Simulation summary

Cs2CrClBr5 (I4mm) was studied in LAK, where its magnetic moment per atom equals 0.22 Bohr magnetons per atom.
Within BEEF-vdW, AgCo5Al6 (Cmmm, #65) is found to have a magnetic moment per atom of 0.20 Bohr magnetons per atom.
Within HISS, MnFe5Tl4 (P4/mmm, #123) (on the lattice of MnFe5Al4) (remark: doubtful: the cell isn't fully relaxed) is found to have a magnetic moment per atom of 1.77 Bohr magnetons per atom.
Within mBEEF, Ta5Mn4Co (P4/mmm, #123) (at 16 GPa) is found to have a magnetic moment per atom of 0.17 Bohr magnetons per atom.